Computed values

N substituting for Si at the NiSi(010)/Si(001) interface, 1.69×10¹⁴ cm⁻² by r2SCAN (remark: another sort of site lies lower; a nearly equal site gives another shift; a lone dopant may differ; an idealized interface; this method failed its lab check) → energy with respect to the main interfacial site when replacing Si in the silicon interior 1.93 eV, energy change on moving from the main interface site to an interstitial site in the bulk of silicon 1.72 eV, energy at the substitutional site in the seventh Si atomic layer relative to the main interface site 1.90 eV, ΔE (substituting for Si in Si atomic layer 3, relative to the main interface site) 1.42 eV, E(Si site, 1st atomic layer of Si) − E(main interface site) 0.02 eV, ΔE (interface interstitial minus main interface site) -0.34 eV
interstitial Cl at the Mo(110)/4H-SiC(0001) interface, 1.22×10¹⁴ cm⁻² by r2SCAN (remark: another sort of site lies lower; the contact is strongly strained; an idealized interface; this method failed its lab check on Si and Ge) → site energy of the impurity at an interstitial position inside 4H-SiC, measured from the main interface site 7.49 eV, ΔE (interface interstitial minus main interface site) 0.00 eV, E(Mo site, 1st atomic layer of Mo) − E(main interface site) -1.30 eV, energy change on moving from the main interface site to an interstitial site in the bulk of molybdenum 4.55 eV, energy with respect to the main interfacial site when replacing Mo in the molybdenum interior 1.58 eV
interstitial nickel at an abrupt SiO2/Si(110) interface, 1.59×10¹⁴ cm⁻² by r2SCAN (remark: energies inside the insulator are largely the cost of charging the slab; an idealized interface; this method failed its lab check) → energy change on moving from the main interface site to an interstitial site in the bulk of silicon 0.11 eV, ΔE (interface interstitial minus main interface site) 0.00 eV, E_rel (O site, SiO2 interior, main interface site = 0) 2.24 eV, energy of an interstitial in bulk SiO2 relative to the main interface site 3.12 eV
As in place of Ge or Si at the interface of Si0.5Ge0.5 on Ge(001), 1.55×10¹⁴ per cm² by r2SCAN (remark: the alloy is an ordered stand-in) → energy with respect to the main interfacial site when replacing Ge in the germanium interior 0.15 eV, substitutional dopant energy in the sixth germanium atomic layer from the interface, referenced to the primary interface site 0.15 eV, ΔE (substituting for Ge in Ge atomic layer 3, relative to the main interface site) 0.13 eV, E(Ge site, 1st atomic layer of Ge) − E(main interface site) 0.09 eV, E(Ge site, 1st atomic layer of Si0.5Ge0.5) − E(main interface site) 0.04 eV, energy for Ge-site substitution in the second Si0.5Ge0.5 atomic layer with respect to the main interfacial site 0.00 eV
Bi substituting for Si at the NiSi(101)/Si(111) interface, 1.95×10¹⁴ cm⁻² by HSE06 (remark: an idealized interface; the same calculation in r2SCAN failed its lab check) → energy with respect to the main interfacial site when replacing Si in the silicon interior 1.12 eV, ΔE (substituting for Si in Si atomic layer 3, relative to the main interface site) 0.79 eV, E(Si site, 1st atomic layer of NiSi) − E(main interface site) 0.00 eV, E_rel (Si site, NiSi interior, main interface site = 0) 1.67 eV
boron replacing germanium or silicon at the interface of C49-TiSi2(010) on Si0.5Ge0.5(001), 1.62×10¹⁴ cm⁻² by r2SCAN (remark: another sort of site lies lower; an idealized interface; this method failed its lab check) → E_rel (Ge site, Si0.5Ge0.5 interior, main interface site = 0) 0.41 eV, E_rel (Si site, Si0.5Ge0.5 interior, main interface site = 0) 0.37 eV, substitutional impurity energy on the silicon site in the sixth atomic plane of Si0.5Ge0.5, referenced to the principal interface site 0.26 eV, relative energy ΔE at the substitutional Ge site in the third atomic layer of Si0.5Ge0.5 (main interface site taken as zero) 0.07 eV, relative energy ΔE at the substitutional Si site in the third atomic layer of Si0.5Ge0.5 (main interface site taken as zero) 0.00 eV, energy for Si-site substitution in the second Si0.5Ge0.5 atomic layer with respect to the main interfacial site 0.05 eV
Bi replacing N at the interface between In0.25Ga0.75N and the GaN(0001) substrate, 2.85×10¹⁴ cm⁻² by r2SCAN → E_rel (N site, GaN interior, main interface site = 0) 0.70 eV, substitutional impurity energy on the nitrogen site in the sixth atomic plane of GaN, referenced to the principal interface site 0.68 eV, energy on the N site in the fourth atomic layer of GaN relative to the main interface site 0.64 eV, energy for N-site substitution in the second GaN atomic layer with respect to the main interfacial site 0.52 eV, E(N site, 1st atomic layer of In0.25Ga0.75N) − E(main interface site) 0.00 eV, E_rel (N site, In0.25Ga0.75N interior, main interface site = 0) 0.09 eV
Sn in place of Si at the interface of β-Si3N4 on Si(111), 1.95×10¹⁴ per cm² by HSE06 (remark: a nearly equal site gives another shift; an idealized interface; this method failed its lab check) → energy with respect to the main interfacial site when replacing Si in the silicon interior 0.42 eV, ΔE (substituting for Si in Si atomic layer 3, relative to the main interface site) 0.00 eV, E(Si site, 1st atomic layer of Si) − E(main interface site) 0.13 eV, energy cost of moving the impurity from the main interface site to a substitutional Si site in the bulk of β-Si3N4 3.78 eV
Mn substituting for Al, Ga or In at the In0.5Al0.5As/In0.5Ga0.5As(001) interface, 1.44×10¹⁴ cm⁻² by r2SCAN → E(Al site, 1st atomic layer of In0.5Al0.5As) − E(main interface site) 0.05 eV, E_rel (In site, In0.5Al0.5As interior, main interface site = 0) 0.21 eV, E_rel (Al site, In0.5Al0.5As interior, main interface site = 0) 0.10 eV
Cl as an interstitial at the interface of Ti3SiC2(0001) on 4H-SiC(0001), 3.05×10¹⁴ per cm² by r2SCAN (remark: a lone dopant may differ; an idealized interface; this method failed its lab check on Si and Ge) → site energy of the impurity at an interstitial position inside 4H-SiC, measured from the main interface site 5.81 eV, ΔE (interface interstitial minus main interface site) 0.00 eV, energy of an interstitial in bulk Ti3SiC2 relative to the main interface site -1.22 eV
substitutional In on Ge or Si sites at the Ge/Si0.25Ge0.75(001) interface, 1.59×10¹⁴ cm⁻² by HSE06 (remark: the alloy is an ordered stand-in) → E_rel (Si site, Si0.25Ge0.75 interior, main interface site = 0) 0.11 eV, E(Ge site, 1st atomic layer of Ge) − E(main interface site) 0.02 eV, energy change on moving the impurity from the main interface site to a substitutional site in the second atomic layer of Ge 0.00 eV, energy with respect to the main interfacial site when replacing Ge in the germanium interior -0.02 eV
interstitial chlorine at the C54 TiSi2(111)/Si(001) interface, 1.12×10¹⁴ cm⁻² by HSE06 (remark: another sort of site lies lower; a lone dopant may differ; an idealized interface; the same calculation in r2SCAN failed its lab check) → energy change on moving from the main interface site to an interstitial site in the bulk of silicon 2.84 eV, ΔE (interface interstitial minus main interface site) 0.00 eV, ΔE(X_Si, layer 2 of C54-TiSi2), referenced to the main interface site -0.16 eV, interstitial site energy in the bulk-like region of C54-TiSi2 with respect to the main interface site 5.17 eV
Al in place of Ge or Si at the interface of SiO2 on Si0.5Ge0.5(001), 1.62×10¹⁴ per cm² by r2SCAN (remark: energies inside the insulator are largely the cost of charging the slab; an idealized interface; this method failed its lab check) → E_rel (Ge site, Si0.5Ge0.5 interior, main interface site = 0) 1.01 eV, E_rel (Si site, Si0.5Ge0.5 interior, main interface site = 0) 0.97 eV, substitutional impurity energy on the silicon site in the sixth atomic plane of Si0.5Ge0.5, referenced to the principal interface site 0.94 eV, relative energy ΔE at the substitutional Si site in the third atomic layer of Si0.5Ge0.5 (main interface site taken as zero) 0.85 eV, E(Si site, 1st atomic layer of Si0.5Ge0.5) − E(main interface site) 0.00 eV, E_rel (Si site, SiO2 interior, main interface site = 0) 2.05 eV
Sn substituting for Si at the PtSi(110)/Si(111) interface, 1.3×10¹⁴ cm⁻² by HSE06 (remark: an idealized interface; the same calculation in r2SCAN failed its lab check) → energy with respect to the main interfacial site when replacing Si in the silicon interior 0.95 eV, ΔE (substituting for Si in Si atomic layer 3, relative to the main interface site) 0.77 eV, E(Si site, 1st atomic layer of PtSi) − E(main interface site) 0.00 eV, E_rel (Si site, PtSi interior, main interface site = 0) 1.15 eV
Pt_Ni at the NiGe(001)/Ge(001) interface, 1.03×10¹⁴ cm⁻² by HSE06 (remark: the contact is strongly strained; an idealized interface; the same calculation in r2SCAN failed its lab check) → energy on the Ni site in the fourth atomic layer of NiGe relative to the main interface site 0.00 eV, E_rel (Ni site, NiGe interior, main interface site = 0) 0.17 eV
Pt_Ni at the NiSi(001)/Si(001) interface, 1.12×10¹⁴ cm⁻² by r2SCAN (remark: the contact is strongly strained; an idealized interface; this method failed its lab check) → energy with respect to the main interfacial site when replacing Si in the silicon interior 2.07 eV, E(Ni site, 1st atomic layer of NiSi) − E(main interface site) 0.03 eV, E(Si site, 1st atomic layer of Si) − E(main interface site) -0.06 eV, relative energy ΔE at the substitutional Ni site in the third atomic layer of NiSi (main interface site taken as zero) 0.03 eV, energy on the Ni site in the fourth atomic layer of NiSi relative to the main interface site 0.00 eV, E_rel (Ni site, NiSi interior, main interface site = 0) 0.27 eV